Relaxed structures from a DFT study of these cases:
- an O vacancy with added NH near the interface of amorphous SiO2 on amorphous InGaZnO4 (model 2)
- an O vacancy near the interface of amorphous SiO2 on amorphous InGaZnO4 (model 2)

They can include metastable forms and reference structures, such as a clean host or a free molecule. Learned potentials proposed many of the starting structures, and made any amorphous part.

A periodic cell (Ga20HIn20NO149Si35Zn20, charge +4), relaxed in r2SCAN:
246
Lattice="11 0 0 0 11 0 0 0 26.7144" pbc="T T T"
In 8.22 5.743 0.004
O 1.249 6.99 0.046
O 3.476 9.244 0.022
In 10.878 9.2 0.096
Zn 8.908 1.224 0.225
O 6.911 1.452 0.223
Zn 10.622 3.514 0.528
O 7.142 3.958 0.59
O 6.572 6.909 0.684
Zn 5.771 0.113 0.874
O 6.719 9.473 0.919
Zn 2.732 7.758 1.121
Ga 2.463 10.627 1.062
O 9.623 10.659 1.067
O 9.797 7.965 1.404
Zn 2.289 2.663 1.616
Zn 10.934 6.401 1.623
O 3.869 6.387 1.704
O 4.134 0.136 1.779
O 9.5 2.507 1.841
O 1.472 9.206 1.78
O 0.93 4.228 1.864
O 9.043 5.457 2.023
O 1.502 0.961 2.106
In 8.434 9.305 2.294
Zn 10.43 0.816 2.481
In 7.847 3.55 2.624
In 5.676 6.728 2.568
O 3.325 3.417 3.011
O 1.208 6.806 3.073
In 2.738 5.389 3.16
O 7.366 7.767 3.429
Ga 4.433 10.327 3.428
O 6.543 2.162 3.503
In 0.058 3.635 3.64
Ga 1.476 8.572 3.589
O 8.792 10.928 3.627
O 6.763 5.191 3.653
Ga 8.551 6.195 3.72
O 3.406 8.827 3.779
O 6.201 10.271 3.849
Zn 4.689 2.475 3.918
Zn 1.787 0.771 4.101
O 0.116 1.717 4.343
O 9.213 4.195 4.347
O 3.699 0.71 4.45
O 4.386 6.316 4.398
Ga 7.231 0.744 4.495
O 0.76 10.016 4.549
O 9.653 7.035 4.871
O 1.428 4.665 5.082
Zn 6.768 8.725 5.115
Zn 9.968 0.192 5.183
Ga 5.715 5.22 5.286
Ga 3.623 7.752 5.447
O 4.531 3.716 5.606
O 1.695 7.818 5.595
O 8.499 1.41 5.836
Ga 2.699 3.73 6.108
In 0.138 6.352 6.06
O 4.935 9.005 6.109
O 6.049 0.979 6.237
O 6.543 6.715 6.228
O 8.072 9.639 6.217
In 9.067 3.335 6.264
In 4.197 0.074 6.416
O 7.044 4.184 6.42
Ga 0.944 9.475 6.39
O 2.455 1.894 6.531
O 10.893 10.986 6.915
Zn 5.889 2.759 6.975
O 3.869 6.644 6.994
O 2.522 10.045 7.175
O 9.455 5.221 7.257
Zn 7.691 0.375 7.373
Ga 0.84 1.444 7.421
Ga 7.659 5.751 7.361
O 10.722 8.38 7.474
O 10.689 2.866 7.585
Zn 5.428 7.689 7.565
Ga 8.898 8.78 7.564
O 2.612 4.184 7.893
O 0.874 6.135 8.116
Ga 2.754 6.033 8.274
O 8.091 7.341 8.447
Zn 3.26 2.346 8.49
O 4.467 0.451 8.638
Zn 10.961 4.488 8.599
O 5.053 3.051 8.749
O 7.528 1.863 8.805
O 8.242 10.027 8.863
In 3.385 9.714 9.006
O 1.714 1.364 9.123
O 7.017 5.177 9.158
Ga 0.511 7.832 9.176
O 2.426 7.789 9.308
O 5.163 8.356 9.361
Ga 5.378 4.597 9.669
O 3.919 5.748 9.817
Ga 8.624 6.114 9.871
In 5.806 1.397 10.021
O 0.416 9.598 10.026
Zn 9.757 10.593 9.956
Ga 8.637 2.626 10.066
O 9.417 4.354 10.213
O 10.073 1.508 10.293
O 10.275 7.012 10.294
In 7.007 8.868 10.317
Ga 0.789 2.162 10.465
O 1.153 4.015 10.627
Ga 3.867 7.545 10.799
O 3.35 9.534 11.109
O 7.81 7.033 11.264
O 6.084 10.672 11.298
N 4.634 3.861 11.407
Ga 2.777 4.809 11.351
O 7.518 2.189 11.549
O 8.729 9.664 11.509
O 4.626 2.489 11.564
In 1.487 10.279 11.649
Zn 10.603 4.807 11.776
O 1.327 1.323 12.016
O 2.773 6.586 11.976
O 5.348 7.944 12.091
In 9.775 7.962 12.255
In 7.732 0.221 12.534
O 5.318 4.487 12.589
In 4.651 9.799 12.796
Zn 7.064 3.407 12.977
O 10.696 6.26 12.971
In 6.804 6.599 13.013
O 2.206 4.387 13.125
O 0.542 9.043 13.107
H 5.132 2.155 13.43
O 8.166 4.902 13.527
Zn 1.473 6.394 13.509
O 10.417 3.56 13.581
O 9.255 0.678 13.729
In 1.208 2.546 13.668
O 2.758 10.241 13.652
O 8.305 7.841 13.902
O 5.847 2.239 14.102
O 6.039 10.692 14.115
In 3.904 4.827 14.292
Si 1.395 9.711 14.362
O 3.012 2.418 14.554
Si 9.298 4.262 14.567
O 5.542 6.224 14.609
O 0.508 10.984 14.864
Si 9.87 0.074 15.079
Si 5.899 0.922 15.176
O 2.548 6.279 15.166
O 8.347 3.155 15.308
Si 8.361 8.285 15.474
O 9.14 9.698 15.509
O 1.609 8.671 15.555
O 9.986 5.069 15.8
O 4.224 8.197 15.78
Si 5.523 7.234 15.917
O 6.793 8.215 15.95
O 4.579 1.059 16.097
O 7.159 1.054 16.133
Si 3.521 2.285 16.06
Si 2.721 7.625 16.096
O 4.282 3.81 16.198
O 9.755 1.155 16.267
Si 8.423 2.02 16.474
O 9.126 7.339 16.505
O 2.324 2.165 17.079
Si 9.541 5.924 17.142
O 5.322 6.16 17.113
Si 4.907 4.649 17.519
O 2.568 7.464 17.669
O 8.309 5.214 17.918
O 8.428 2.6 17.965
O 6.157 3.774 17.957
O 10.689 6.177 18.233
O 0.473 0.773 18.313
Si 1.727 1.788 18.539
Si 7.655 3.885 18.58
O 3.738 4.661 18.596
O 1.252 3.16 19.229
Si 2.648 7.857 19.251
O 9.839 9.719 19.31
O 2.892 1.028 19.371
O 3.102 9.383 19.492
Si 10.779 0.029 19.581
Si 10.933 6.549 19.813
O 1.207 7.531 19.877
O 3.714 6.899 19.974
Si 3.85 5.306 20.104
O 7.587 3.856 20.183
Si 2.628 10.71 20.303
O 9.868 1.111 20.383
O 9.743 7.396 20.519
O 1.036 10.599 20.52
O 0.169 5.142 20.589
O 5.326 5.053 20.622
Si 1.249 3.932 20.654
Si 9.304 8.949 20.68
O 2.7 4.592 20.964
O 7.714 8.98 21.024
Si 6.583 4.394 21.361
O 3.319 10.927 21.727
Si 9.349 0.572 21.828
O 0.977 2.809 21.779
O 7.731 0.491 21.902
O 9.851 9.978 21.875
O 7.314 5.54 22.199
O 5.597 9.839 22.24
Si 7.19 9.971 22.224
O 5.989 3.201 22.279
Si 4.387 10.671 22.896
O 9.96 1.545 22.96
Si 0.395 2.271 23.171
O 9.55 4.983 23.395
O 8.826 7.412 23.405
O 4.994 1.048 23.491
Si 8.209 5.907 23.485
Si 5.37 2.605 23.631
O 7.757 9.709 23.733
O 1.302 1.215 24.024
O 3.709 9.842 24.111
O 3.971 3.311 24.157
O 0.424 3.502 24.22
O 0.87 6.037 24.346
Si 8.813 8.68 24.407
Si 10.709 4.913 24.484
O 6.469 2.85 24.813
O 7.427 5.647 24.849
O 3.121 7.362 24.923
O 10.226 9.247 24.882
Si 3.921 8.738 25.259
O 5.516 8.448 25.403
Si 1.999 6.326 25.462
Si 1.092 1.29 25.629
Si 3.428 3.477 25.664
O 8.105 8.163 25.819
O 2.733 4.911 25.892
O 10.13 4.953 26.039
O 10.669 1.854 26.174
O 2.304 2.349 26.229
O 1.379 10.836 26.273
Si 6.295 2.899 26.416
Si 6.652 8.276 26.516
O 4.679 3.126 26.686

A periodic cell (Ga20HIn20NO149Si35Zn20, charge +5, net moment 1 μB), relaxed in r2SCAN:
246
Lattice="11 0 0 0 11 0 0 0 26.7144" pbc="T T T"
In 8.24 5.773 0.047
O 1.273 6.996 0.124
In 10.884 9.218 0.109
Zn 8.931 1.248 0.192
O 6.949 1.485 0.214
Zn 10.668 3.551 0.543
O 7.173 3.978 0.605
O 6.568 6.93 0.698
Zn 5.782 0.147 0.821
O 6.704 9.492 0.929
Ga 2.488 10.676 1.04
Zn 2.819 7.837 1.055
O 9.618 10.686 1.054
O 9.833 8.014 1.468
Zn 2.325 2.675 1.632
O 3.841 6.436 1.72
Zn 10.944 6.436 1.685
O 4.158 0.197 1.755
O 1.536 9.22 1.77
O 9.571 2.574 1.905
O 0.953 4.301 1.915
O 1.511 0.98 2.099
O 9.057 5.494 2.105
In 8.419 9.343 2.299
Zn 10.439 0.814 2.475
In 7.848 3.562 2.639
In 5.673 6.746 2.576
O 3.397 3.464 2.955
In 2.692 5.4 3.118
O 1.082 6.843 3.317
O 7.397 7.775 3.444
Ga 4.472 10.378 3.393
O 6.551 2.171 3.499
In 10.983 3.587 3.61
Ga 1.565 8.65 3.571
O 8.799 10.987 3.604
O 6.747 5.197 3.655
O 3.485 8.854 3.745
Ga 8.508 6.182 3.812
Zn 4.704 2.501 3.905
O 6.221 10.289 3.864
Zn 1.808 0.787 4.089
O 3.715 0.733 4.43
O 0.143 1.704 4.351
O 9.196 4.184 4.425
O 4.373 6.332 4.377
Ga 7.24 0.77 4.509
O 0.773 10.035 4.536
O 1.499 4.645 4.992
Zn 6.765 8.738 5.122
Zn 9.936 0.245 5.183
Ga 5.688 5.242 5.276
O 9.448 6.801 5.254
Ga 3.707 7.779 5.44
O 4.543 3.729 5.608
O 1.825 7.937 5.628
In 0.385 6.423 5.683
O 8.48 1.475 5.855
Ga 2.722 3.745 6.095
O 8.11 9.711 6.107
O 6.53 6.766 6.154
O 4.941 9.034 6.173
O 6.034 1.02 6.256
In 4.189 0.111 6.408
In 8.997 3.408 6.373
O 7.016 4.24 6.434
Ga 0.941 9.556 6.393
O 2.502 1.917 6.512
O 10.877 0.063 6.887
Zn 5.867 2.797 7.013
O 3.934 6.585 6.978
O 2.5 10.136 7.189
Ga 0.84 1.516 7.328
Zn 7.678 0.424 7.359
O 10.783 3.015 7.373
Ga 7.543 5.829 7.393
O 10.708 8.484 7.419
Ga 8.888 8.821 7.461
Zn 5.453 7.66 7.598
O 0.845 6.205 7.83
O 2.57 4.214 7.881
O 9.143 5.067 8.009
Ga 2.705 6.074 8.188
O 7.989 7.494 8.415
Zn 3.227 2.332 8.491
Zn 0.106 4.551 8.482
O 4.441 0.415 8.653
O 4.988 3.004 8.789
O 8.227 10.106 8.768
O 7.453 1.907 8.852
In 3.399 9.643 8.957
O 1.632 1.452 9.062
O 6.668 5.48 9.09
Ga 0.452 7.832 9.057
O 2.385 7.733 9.22
O 5.106 8.277 9.397
Ga 5.226 4.6 9.626
Ga 8.628 5.962 9.746
O 0.408 9.591 9.938
Zn 9.758 10.596 9.86
In 5.803 1.248 10.011
O 3.673 5.602 9.982
In 7.078 8.769 10.149
O 10.01 1.518 10.21
Ga 8.512 2.57 10.204
O 10.271 6.931 10.172
Ga 0.684 2.219 10.394
O 0.81 4.112 10.453
O 8.904 4.299 10.692
Ga 3.779 7.539 10.829
O 3.318 9.524 11.061
Ga 2.211 5.133 11.193
O 7.825 6.969 11.187
O 6.071 10.502 11.27
N 5.212 3.752 11.431
O 8.753 9.6 11.386
O 4.775 2.534 11.618
In 1.455 10.285 11.565
O 7.494 1.957 11.687
O 1.32 1.357 11.907
O 2.376 6.832 11.884
Zn 10.141 4.726 12.063
In 9.773 7.896 12.125
O 5.166 7.759 12.169
O 5.543 4.404 12.589
In 7.721 10.998 12.563
O 2.382 4.309 12.818
In 4.614 9.691 12.784
In 6.808 6.492 12.922
O 10.699 6.254 12.983
O 0.451 9.096 12.997
Zn 7.34 3.2 13.16
H 5.253 2.119 13.424
In 1.326 2.574 13.543
Zn 1.421 6.524 13.614
O 2.705 10.229 13.597
O 10.498 3.469 13.713
O 8.31 4.794 13.665
O 9.201 0.534 13.802
O 8.269 7.788 13.795
O 5.985 10.632 14.097
O 5.898 2.195 14.159
In 3.931 4.704 14.222
Si 1.346 9.641 14.274
O 3.063 2.589 14.553
O 5.576 6.081 14.557
Si 9.387 4.124 14.749
O 0.491 10.839 14.949
Si 9.851 10.919 15.134
Si 5.864 0.843 15.185
O 2.563 6.082 15.158
O 1.585 8.401 15.274
O 8.398 3.006 15.407
Si 8.336 8.141 15.393
O 9.172 9.506 15.52
O 4.207 8.069 15.643
Si 5.528 7.137 15.831
O 6.762 8.156 15.842
O 4.495 1.001 16.032
O 10.121 4.89 15.962
Si 2.723 7.494 16.013
Si 3.545 2.31 16.072
O 7.084 0.95 16.195
O 4.379 3.769 16.216
O 9.682 0.935 16.369
O 9.008 7.091 16.383
Si 8.388 1.849 16.572
O 2.316 2.217 17.05
O 5.364 6.128 17.08
Si 9.575 5.835 17.205
Si 4.97 4.623 17.529
O 2.541 7.512 17.586
O 6.208 3.753 18
O 8.423 5.076 18.036
O 8.393 2.447 18.053
O 10.693 6.302 18.247
O 0.486 0.853 18.321
Si 1.752 1.849 18.533
O 3.784 4.655 18.587
Si 7.689 3.779 18.661
O 1.302 3.219 19.242
Si 2.686 7.898 19.178
O 2.932 1.073 19.33
O 9.868 9.786 19.329
O 3.132 9.428 19.406
Si 10.813 0.094 19.59
Si 10.976 6.622 19.831
O 3.783 6.943 19.855
O 1.275 7.571 19.862
Si 3.9 5.355 20.071
Si 2.674 10.744 20.249
O 7.59 3.776 20.26
O 9.919 1.177 20.411
O 1.086 10.642 20.496
O 5.372 5.104 20.606
O 0.2 5.2 20.583
O 9.816 7.473 20.571
Si 1.294 4.005 20.661
Si 9.357 9.019 20.709
O 2.738 4.689 20.955
O 7.77 9.038 21.055
Si 6.575 4.39 21.387
O 3.383 10.943 21.669
O 1.031 2.897 21.806
O 7.777 0.548 21.941
Si 9.394 0.639 21.853
O 9.906 10.049 21.902
O 7.317 5.513 22.245
O 5.917 3.216 22.283
O 5.652 9.88 22.257
Si 7.242 10.024 22.252
Si 4.409 10.687 22.872
O 10 1.623 22.98
Si 0.438 2.342 23.186
O 9.566 5.01 23.436
O 8.802 7.427 23.425
O 4.969 1.059 23.526
Si 8.21 5.914 23.519
Si 5.343 2.619 23.648
O 7.803 9.755 23.766
O 1.332 1.268 24.036
O 3.71 9.819 24.05
O 3.953 3.33 24.185
O 0.462 3.553 24.263
O 0.875 6.088 24.402
Si 8.83 8.691 24.426
Si 10.724 4.953 24.523
O 6.464 2.88 24.81
O 7.443 5.663 24.896
O 10.26 9.223 24.894
O 3.134 7.377 24.99
Si 3.947 8.764 25.231
O 5.54 8.466 25.389
Si 2.008 6.341 25.52
Si 1.103 1.321 25.637
Si 3.438 3.497 25.696
O 2.735 4.925 25.942
O 8.127 8.19 25.854
O 10.147 4.991 26.083
O 10.682 1.892 26.193
O 2.318 2.364 26.265
O 1.372 10.859 26.275
Si 6.317 2.933 26.415
Si 6.659 8.295 26.521
O 4.704 3.15 26.703
O 3.526 9.328 26.7

A periodic cell (Ga20HIn20NO149Si35Zn20, charge +6), relaxed in HSE06:
246
Lattice="11 0 0 0 11 0 0 0 26.7144" pbc="T T T"
O 6.918 1.335 0.038
In 8.212 5.647 0.041
O 1.288 6.971 0.118
In 10.902 9.115 0.075
Zn 10.637 3.49 0.614
O 7.236 3.807 0.592
Zn 5.715 0.031 0.711
O 6.588 6.845 0.686
O 6.661 9.396 0.924
O 9.515 10.595 0.866
Zn 2.836 7.815 1.053
Ga 2.47 10.651 1.056
O 9.885 8.001 1.503
Zn 2.317 2.661 1.645
O 4.136 0.172 1.744
O 3.865 6.426 1.738
Zn 10.959 6.389 1.709
O 1.54 9.2 1.771
O 0.976 4.261 1.973
O 1.425 0.975 2.147
O 9.731 2.583 2.128
O 9.044 5.459 2.08
Zn 10.378 0.732 2.187
In 8.412 9.289 2.243
In 5.699 6.709 2.568
In 7.927 3.54 2.661
O 3.436 3.435 2.939
In 2.722 5.366 3.111
O 1.129 6.823 3.305
O 7.41 7.749 3.42
Ga 4.506 10.366 3.385
O 6.609 2.156 3.464
O 8.909 10.95 3.507
O 6.793 5.174 3.643
Ga 1.581 8.635 3.577
In 0.058 3.472 3.683
O 3.502 8.854 3.738
Ga 8.545 6.17 3.797
O 6.276 10.288 3.81
Zn 4.749 2.471 3.884
Zn 1.82 0.763 4.098
O 3.752 0.708 4.426
Ga 7.326 0.741 4.413
O 9.276 4.195 4.441
O 4.407 6.322 4.373
O 0.794 10.031 4.535
O 0.396 1.833 4.848
O 1.593 4.659 5.007
Zn 10.044 0.252 5.101
Zn 6.797 8.729 5.092
Ga 5.735 5.23 5.243
O 9.514 6.819 5.196
Ga 3.723 7.779 5.42
O 4.619 3.725 5.585
In 0.429 6.389 5.622
O 1.825 7.936 5.605
O 8.522 1.436 5.753
Ga 2.817 3.767 6.102
O 6.551 6.725 6.141
O 4.991 9.023 6.122
O 8.134 9.675 6.107
O 6.058 0.992 6.269
In 9.012 3.366 6.335
In 4.221 0.079 6.399
O 7.066 4.199 6.432
Ga 0.949 9.55 6.408
O 2.616 1.947 6.543
O 10.901 0.05 6.888
Zn 5.89 2.769 6.983
O 3.928 6.652 6.986
Ga 0.831 1.594 7.1
O 2.551 10.067 7.165
Zn 7.73 0.375 7.268
O 10.727 3.03 7.43
Ga 7.538 5.798 7.383
O 10.711 8.504 7.477
Ga 8.888 8.799 7.477
Zn 5.481 7.679 7.571
O 0.843 6.178 7.795
O 2.74 4.253 7.885
O 9.119 5.102 8.041
Ga 2.687 6.103 8.158
O 7.918 7.503 8.409
Zn 3.223 2.277 8.477
Zn 0.03 4.588 8.503
O 4.44 0.347 8.642
O 7.522 1.886 8.791
O 5.013 2.916 8.838
O 8.219 10.089 8.787
O 1.576 1.473 8.951
In 3.372 9.608 8.964
O 6.635 5.448 9.06
Ga 0.43 7.807 9.076
O 2.352 7.706 9.236
O 5.08 8.256 9.403
Ga 5.163 4.588 9.502
Ga 8.574 5.924 9.747
In 5.894 1.143 9.858
Zn 9.76 10.589 9.857
O 3.695 5.58 10.037
O 10.217 6.9 10.143
In 7.056 8.733 10.13
O 0.351 9.517 10.083
Ga 8.517 2.554 10.185
O 9.994 1.49 10.293
Ga 0.684 2.179 10.325
O 0.806 4.095 10.478
O 8.899 4.273 10.678
Ga 3.821 7.528 10.838
O 3.299 9.51 11.074
Ga 2.2 5.136 11.214
O 7.763 6.938 11.185
O 6.047 10.495 11.214
O 8.719 9.569 11.43
N 5.2 3.793 11.497
O 7.429 1.942 11.631
In 1.451 10.238 11.637
O 4.746 2.68 11.689
O 1.333 1.333 11.86
O 2.421 6.826 11.879
Zn 10.211 4.698 11.993
In 9.679 7.834 12.071
O 5.185 7.812 12.19
O 5.405 4.512 12.494
In 7.654 10.98 12.51
O 2.429 4.267 12.794
In 4.596 9.733 12.772
O 10.678 6.265 12.902
In 6.776 6.482 12.96
O 0.64 8.938 13.18
Zn 7.646 2.924 13.309
H 5.256 2.319 13.499
In 1.31 2.546 13.493
Zn 1.317 6.948 13.498
O 8.272 4.76 13.642
O 2.721 10.374 13.608
O 10.517 3.521 13.713
O 8.978 0.751 13.809
O 8.276 7.697 13.802
O 5.939 10.742 14.056
O 5.939 2.312 14.188
In 3.646 4.902 14.37
Si 1.393 9.818 14.372
O 5.418 6.139 14.537
O 2.944 2.711 14.635
O 0.378 0.053 14.684
Si 9.409 4.215 14.729
Si 9.756 0.038 15.035
O 2.372 6.442 15.106
Si 5.844 0.936 15.171
O 9.14 9.574 15.302
O 8.469 3.047 15.404
Si 8.338 8.175 15.363
O 1.666 8.899 15.646
O 4.208 8.18 15.71
Si 5.486 7.191 15.828
O 6.758 8.162 15.777
O 10.083 5.036 15.926
O 4.476 1.112 16.004
Si 3.499 2.396 16.111
Si 2.691 7.73 16.11
O 7.064 1.026 16.183
O 4.279 3.889 16.249
O 9.643 0.928 16.363
O 9.049 7.26 16.454
Si 8.384 1.893 16.575
O 2.314 2.235 17.119
O 5.362 6.189 17.08
Si 9.555 5.932 17.213
Si 4.945 4.703 17.557
O 2.592 7.505 17.669
O 8.387 2.52 18.035
O 6.184 3.805 17.965
O 8.38 5.149 17.987
O 0.478 0.865 18.349
O 10.682 6.304 18.275
Si 1.74 1.859 18.589
Si 7.665 3.848 18.629
O 3.786 4.739 18.636
O 1.29 3.227 19.291
Si 2.683 7.918 19.256
O 9.863 9.79 19.331
O 2.917 1.087 19.384
O 3.125 9.448 19.455
Si 10.801 0.096 19.608
Si 10.968 6.631 19.856
O 1.251 7.595 19.891
O 3.755 6.977 19.981
Si 3.887 5.387 20.141
O 7.567 3.822 20.223
Si 2.657 10.758 20.293
O 9.895 1.173 20.421
O 1.069 10.656 20.524
O 0.203 5.218 20.612
O 9.794 7.476 20.574
Si 1.285 4.017 20.703
O 5.362 5.134 20.655
Si 9.342 9.02 20.7
O 2.733 4.682 21.002
O 7.755 9.04 21.039
Si 6.567 4.384 21.386
O 3.361 10.948 21.713
O 1.003 2.911 21.845
Si 9.374 0.627 21.855
O 9.884 10.042 21.898
O 7.761 0.537 21.956
O 5.905 3.188 22.249
O 5.645 9.867 22.249
Si 7.233 10.01 22.246
O 7.333 5.469 22.262
Si 4.413 10.671 22.882
O 9.981 1.595 22.997
Si 0.418 2.314 23.204
O 8.794 7.395 23.422
O 4.986 1.036 23.536
O 9.562 4.976 23.487
Si 8.211 5.883 23.532
Si 5.34 2.601 23.62
O 7.798 9.732 23.761
O 1.303 1.229 24.05
O 3.732 9.793 24.06
O 3.946 3.292 24.174
O 0.434 3.491 24.314
O 0.872 6.023 24.432
Si 8.817 8.657 24.417
Si 10.717 4.9 24.569
O 6.472 2.889 24.765
O 7.431 5.65 24.902
O 10.242 9.204 24.884
O 3.12 7.348 24.972
Si 3.948 8.721 25.223
O 5.529 8.381 25.388
Si 2.022 6.299 25.522
Si 1.084 1.304 25.647
Si 3.447 3.458 25.688
O 8.126 8.169 25.849
O 2.772 4.896 25.946
O 10.145 4.926 26.127
O 10.635 1.83 26.212
O 2.295 2.35 26.273
O 1.354 10.854 26.31
Si 6.327 2.837 26.367
Zn 8.85 0.968 26.451
Si 6.656 8.206 26.505
O 4.72 3.075 26.673
O 3.532 9.306 26.685

A periodic cell (Ga20HIn20NO149Si35Zn20, charge +5, net moment 1 μB), relaxed in HSE06:
246
Lattice="11 0 0 0 11 0 0 0 26.7144" pbc="T T T"
In 8.202 5.678 0.041
O 6.906 1.372 0.071
O 1.275 7 0.12
In 10.885 9.159 0.096
Zn 10.632 3.528 0.615
O 7.215 3.844 0.592
Zn 5.71 0.056 0.729
O 6.57 6.871 0.681
O 6.669 9.427 0.914
O 9.513 10.641 0.895
Zn 2.825 7.853 1.048
Ga 2.457 10.686 1.056
O 9.861 8.048 1.52
O 4.125 0.194 1.739
Zn 2.297 2.69 1.673
Zn 10.938 6.439 1.717
O 3.859 6.463 1.723
O 1.531 9.231 1.761
O 0.963 4.288 1.964
O 1.42 0.999 2.143
O 9.703 2.619 2.106
O 9.036 5.495 2.07
Zn 10.37 0.771 2.245
In 8.395 9.343 2.276
In 5.685 6.745 2.572
In 7.906 3.568 2.669
O 3.431 3.481 2.94
In 2.712 5.412 3.103
O 1.127 6.864 3.279
O 7.396 7.784 3.419
Ga 4.5 10.401 3.39
O 8.889 0.009 3.528
O 6.597 2.188 3.479
O 6.779 5.21 3.641
Ga 1.576 8.668 3.575
In 0.032 3.531 3.68
O 3.498 8.886 3.72
Ga 8.532 6.201 3.795
O 6.275 10.328 3.794
Zn 4.742 2.519 3.897
Zn 1.813 0.797 4.105
O 3.748 0.749 4.417
O 9.244 4.237 4.433
O 4.399 6.364 4.362
Ga 7.293 0.784 4.474
O 0.787 10.067 4.519
O 0.36 1.859 4.783
O 1.561 4.708 4.976
Zn 10.01 0.305 5.127
Zn 6.784 8.766 5.098
O 9.518 6.864 5.171
Ga 5.724 5.276 5.255
Ga 3.72 7.823 5.417
O 4.6 3.775 5.577
O 1.822 7.973 5.584
In 0.418 6.438 5.658
O 8.508 1.498 5.8
Ga 2.786 3.804 6.062
O 6.545 6.767 6.136
O 4.981 9.077 6.107
O 8.115 9.755 6.077
O 6.053 1.06 6.246
In 4.214 0.152 6.406
In 9 3.435 6.351
O 7.052 4.256 6.446
Ga 0.946 9.593 6.391
O 2.599 1.983 6.502
O 10.902 0.092 6.874
Zn 5.87 2.833 7.018
O 3.931 6.689 6.97
Ga 0.833 1.627 7.114
O 2.55 10.116 7.136
Zn 7.694 0.467 7.332
O 10.746 3.086 7.376
Ga 7.523 5.856 7.416
O 10.698 8.539 7.432
Ga 8.877 8.865 7.44
Zn 5.473 7.738 7.569
O 2.627 4.293 7.825
O 0.839 6.245 7.805
O 9.12 5.134 8.059
Ga 2.701 6.137 8.157
O 7.887 7.579 8.358
Zn 3.192 2.394 8.462
Zn 0.083 4.608 8.5
O 4.452 0.43 8.639
O 4.97 3.033 8.794
O 8.234 10.148 8.754
O 1.591 1.487 8.922
O 7.447 1.932 8.887
In 3.365 9.707 8.953
O 6.66 5.49 9.096
Ga 0.414 7.855 9.056
O 2.353 7.791 9.193
O 5.074 8.336 9.385
Ga 5.2 4.633 9.627
Ga 8.587 5.928 9.78
O 3.664 5.653 9.95
Zn 9.75 10.628 9.86
In 5.781 1.29 9.991
O 0.352 9.57 10.03
O 10.18 6.979 10.129
In 7.066 8.812 10.085
O 10 1.533 10.235
Ga 8.507 2.577 10.248
Ga 0.692 2.205 10.296
O 0.868 4.088 10.354
O 8.883 4.305 10.76
Ga 3.726 7.577 10.77
O 3.265 9.567 11.046
Ga 2.178 5.141 11.151
O 7.734 6.989 11.164
O 6.047 10.539 11.239
N 5.245 3.816 11.441
O 8.708 9.601 11.404
O 4.842 2.599 11.626
In 1.409 10.246 11.632
O 7.513 1.958 11.732
O 1.333 1.333 11.821
O 2.329 6.847 11.795
In 9.669 7.867 12.081
O 5.046 7.819 12.17
Zn 9.935 4.7 12.304
In 7.666 0.007 12.558
O 5.58 4.455 12.588
O 2.463 4.287 12.729
In 4.57 9.779 12.723
O 10.667 6.297 12.916
In 6.624 6.587 12.861
O 0.619 8.948 13.142
Zn 7.324 3.203 13.203
In 1.415 2.566 13.426
H 5.244 2.191 13.484
Zn 1.351 6.858 13.492
O 2.705 10.367 13.606
O 10.589 3.36 13.789
O 8.426 4.625 13.822
O 8.204 7.658 13.766
O 9.034 0.409 13.936
O 5.906 10.667 14.071
O 5.898 2.22 14.207
In 3.819 4.824 14.242
Si 1.405 9.748 14.369
O 3.037 2.715 14.583
O 5.513 6.124 14.566
Si 9.488 3.915 14.882
O 0.419 10.921 14.876
O 2.495 6.322 15.039
Si 5.804 0.846 15.192
Si 9.8 10.768 15.179
Si 8.375 7.97 15.364
O 9.361 9.236 15.443
O 8.534 2.796 15.548
O 1.718 8.724 15.55
O 4.274 8.104 15.768
Si 5.567 7.141 15.878
O 6.825 8.13 15.856
O 4.425 1.046 16.008
Si 3.527 2.386 16.082
O 10.23 4.714 16.067
Si 2.756 7.6 16.064
O 6.983 0.873 16.246
O 4.361 3.838 16.236
O 8.954 6.843 16.325
O 9.539 0.589 16.535
Si 8.347 1.64 16.679
O 2.313 2.274 17.073
O 5.468 6.111 17.111
Si 9.603 5.689 17.236
Si 5.007 4.63 17.556
O 2.59 7.402 17.627
O 6.211 3.707 18.008
O 8.504 4.891 18.093
O 8.308 2.257 18.151
O 0.495 0.881 18.322
O 10.664 6.295 18.264
Si 1.768 1.864 18.544
O 3.825 4.694 18.616
Si 7.679 3.646 18.697
Si 2.698 7.876 19.192
O 2.948 1.062 19.311
O 1.329 3.216 19.287
O 9.88 9.796 19.324
O 3.136 9.415 19.367
Si 10.829 0.099 19.578
Si 10.981 6.621 19.835
O 3.78 6.958 19.937
O 1.272 7.575 19.852
Si 3.922 5.369 20.106
Si 2.69 10.727 20.216
O 7.552 3.681 20.291
O 9.947 1.176 20.418
O 1.104 10.636 20.471
O 5.398 5.126 20.626
O 0.231 5.211 20.598
O 9.831 7.481 20.576
Si 1.319 4.015 20.691
Si 9.376 9.025 20.696
O 2.768 4.681 20.983
O 7.79 9.044 21.043
Si 6.559 4.345 21.397
O 3.403 10.907 21.635
Si 9.414 0.632 21.846
O 1.04 2.92 21.845
O 7.799 0.543 21.945
O 9.923 10.047 21.893
Si 7.268 10.02 22.244
O 5.839 3.195 22.271
O 7.337 5.435 22.258
O 5.681 9.879 22.251
Si 4.415 10.658 22.847
O 10.007 1.611 22.985
Si 0.439 2.335 23.201
O 8.772 7.392 23.417
O 4.938 1.033 23.524
O 9.571 4.986 23.473
Si 8.207 5.872 23.526
Si 5.292 2.595 23.638
O 7.83 9.745 23.76
O 3.721 9.77 24.01
O 1.314 1.252 24.061
O 3.906 3.29 24.196
O 0.448 3.517 24.306
O 0.871 6.047 24.429
Si 8.824 8.649 24.419
Si 10.72 4.921 24.563
O 6.431 2.878 24.776
O 7.43 5.633 24.896
O 10.255 9.168 24.891
O 3.124 7.356 24.981
Si 3.941 8.739 25.211
O 5.526 8.416 25.384
Si 2.01 6.324 25.53
Si 1.069 1.333 25.654
Si 3.422 3.477 25.711
O 8.118 8.164 25.843
O 2.752 4.917 25.96
O 10.136 4.95 26.114
O 10.621 1.87 26.202
O 2.276 2.372 26.293
O 1.331 10.88 26.312
Si 6.305 2.865 26.382
Zn 8.843 1.038 26.521
Si 6.65 8.232 26.506
O 4.7 3.105 26.691
O 3.515 9.342 26.66
